First-principles data

With r2SCAN, we obtain for intermetallic MgZrNi2 [P4/mmm, No. 123] a formation energy from the elements of -0.26 eV/atom. With PET-OMAD-S (machine-learned potential), we obtain for intermetallic PdAg [P-6m2, No. 187] a formation energy from the elements of -0.03 eV/atom. Calculations on L12 NiAu3 with HSE06 yield a formation energy from the elements of 0.14 eV/atom. Calculations on Nb2MoPd [P4/mmm] with revTPSS yield a formation energy from the elements of -0.15 eV/atom. With LDA, we obtain for Pb4SrSe2S3 [Immm, No. 71] a formation energy from the elements of -0.91 eV/atom. With HSE06, we obtain for intermetallic Y4CuZn [P4/mmm, No. 123] a formation energy from the elements of -0.21 eV/atom. With PBEsol, we obtain for intermetallic NbRuPdCu [Pmmm, No. 47] a formation energy from the elements of -0.22 eV/atom. Calculations on BiLaRb2Te3S [Pm, No. 6] with HSE06 yield a formation energy from the elements of -1.24 eV/atom.